With harmonic transition-state theory on rev-vdW-DF2, we obtain for the reaction Ru(acac)* → Ru(CH3C(O)CHC(CH2)O)* + H* on Ru(0001) (acac: acetylacetonate) (remark: this method missed its lab check on barriers) a log10 of the forward rate constant in s⁻¹ at 200 °C of 10.7, a log10 of the forward rate constant in s⁻¹ at 300 °C of 10.9, a log10 of the forward rate constant in s⁻¹ at 400 °C of 11.0 and a common logarithm of the rate constant of the back reaction in s⁻¹ per site, at 300 °C and unit coverages of 4.6.
With harmonic transition-state theory on r²SCAN+rVV10//rev-vdW-DF2, we obtain for ring cleavage of surface-bound cyclo[C(CC)CHCHCHCH] to give the open-chain species CHCHCHCHCCC* on Mo(110) (remark: the same calculation in rev-vdW-DF2 missed its lab check on barriers) a log10 of the forward rate constant in s⁻¹ at 200 °C of 3.9, a log10 of the forward rate constant in s⁻¹ at 300 °C of 5.6, a log10 of the forward rate constant in s⁻¹ at 400 °C of 6.7 and a log10 kb(300 °C) in s⁻¹, backward reaction of 3.0.